DFT results

Within r2SCAN, with independent particles, MgWIr2 in P4/mmm is found to have an imaginary part of the film's refractive index at 365 nm of 2.94 and a film n at 365 nm of 2.72. Within r2SCAN with independent particles and HSE06's gap, where absorption reaches 1 per μm, KAlTe2 in I4/mcm (gap: HSE06, wavelength: 589, thickness: 500) (remark: 0.67 eV above the gap) is found to have a photon energy at which the absorption coefficient reaches 1 μm⁻¹ of 3.23 eV. Within r²SCAN, HfRhSi in Pnma is found to have a theoretical band gap of 0.0 eV. SmIrSb(210) in Pnma was studied in r²SCAN, where its work function Φ equals 3.6 eV. Within r²SCAN, the (110) surface of Zn2SnGeP4 in I-4 is found to have a surface energy σ of 0.8 J/m^2. PaPd12In3 in P4/mmm was studied in the bands' velocities (r2SCAN, with PBEsol's spin-orbit correction), where its ωp (r2SCAN + SOC correction, if any) equals 3.10 eV. Within r²SCAN, CaCe2ThN4(201) in Cmmm is found to have a work function Φ of 1.4 eV. SrTcN3 in C2/c was studied in r2SCAN, without spin-orbit coupling, over all directions, where its me* equals 3.40 mₑ. Within Boltzmann equation in the hybrid HSE06, CrVO4-III (remark: without scattering by spins) is found to have an anisotropy factor κ_lat(max)/κ_lat(min) at T = 300 K from the BTE with the HSE06 hybrid functional of 1.12, a smallest principal value of the HSE06 BTE lattice thermal conductivity tensor at 300 K of 26.75 W m-1 K-1, an average κL at 300 K (HSE06, BTE) of 28.36 W m-1 K-1 and a directionally averaged HSE06 κL at 300 K with 50 nm grains of 12.0 W m-1 K-1. Zn5In2S8 in I-4m2 was studied in AMSET without the carriers' screening of phonons (r2SCAN's bands fitted to HSE06's, with spin-orbit coupling), where its Fröhlich scattering fraction for holes in the impurity-free crystal at 900 K equals 95 %, its AMSET p-type PF_best/PF_worst at 900 K and the optimal doping for the best axis equals 1.0, its p-type PF_max (AMSET, best axis, 900 K) equals 7.0 μW/(cm K²), its σ (p = 10¹⁹ cm⁻³, 900 K, AMSET) equals 3 S/cm and its hole drift mobility μ computed using AMSET at a carrier density of 10¹⁹ cm⁻³ and 900 K equals 2 cm²/(V s). The (102) surface of Ga2SbP in I-42d was studied in r²SCAN, where its surface energy σ equals 0.7 J/m^2. cubic InN(110) was studied in r²SCAN, where its ionisation energy equals 5.3 eV.